a-InGaZnO4 at a low density of 5.53 g/cm³, O atom (bonded to 2 In and 1 Zn; to 2 In and 2 Zn without the defect; 3.00 Å from the defect) at interstitial H (charge -1; as H on metal; nearest metals In at 1.7 Å, Ga at 2.9 Å, In at 2.9 Å, Ga at 3.4 Å and Ga at 3.5 Å) by r2SCAN (remark: such values missed their lab check; a learned potential made the glass; usually not the lowest form at this charge; includes a lasting rearrangement of the glass) -> ¹⁷O quadrupolar coupling constant C_Q 5.01 MHz, electric field gradient asymmetry parameter 0.52